Crystal & Space group & Theory & Result \\
\hline
double perovskite NaSm$_{2}$IrO$_{6}$ & - & r2SCAN & average spin moment per Ir atom including induced moments 2 μB \\
AgCrHfS4 & Cm & r2SCAN & average spin moment per Cr atom including induced moments 3 μB \\
TiFeGa$_{5}$ & P4/mmm, No. 123 & r2SCAN & average spin moment per Fe atom including induced moments 1.35 μB \\
SrRuF5 & C2/c & r2SCAN & average spin moment per Ru atom including induced moments 1 μB \\